Computed values

amorphous In-Ga-Zn oxide (In:Ga:Zn = 1:1:4), Ga atom (bonded to 4 O at 1.79 to 1.91 Å), defect-free, quenched sample 2 | r2SCAN with semicore states (remark: such values missed their lab check; a learned potential made the glass) | ⁷¹Ga C_Q: -19.2 MHz
decomposition of surface-bound SiHF2 to surface-bound SiF2 and hydrogen adatom on Ir(211) | rev-vdW-DF2 (remark: not checked against measurements) | reaction energy E_rxn, non-interacting separate adsorbates: -1.35 eV
methylated amorphous SiO2 (a model of SiOCH), with 2.8 Si-CH3 and 1.4 OH per nm², MoO2Cl2 adsorbed on a full inhibitor layer of acetic acid (bound by AcOH + OH* → C2H3O2* + H2O; 0.7 per nm²), 1.45 nm² cell | transition-state theory on ωB97M-V//r2SCAN+rVV10 (remark: not checked against measurements; one patch of a glass that a learned potential made; the slab may have a lower form; with estimated vibrations) | log10[k_des,mol (s⁻¹)] at 250 °C: 12.0 | log10[k_des,mol (s⁻¹)] at 400 °C: 13.0
wurtzite AlN with Li on 2.08% of the cation sites and Hf on 4.17% of the cation sites, stress-free, one quasi-random Al45Hf2LiN48 cell | LDA | static dielectric constant perpendicular to c at fixed strain: 8.39 | static dielectric constant parallel to c at constant strain, ε∥^S: 10.28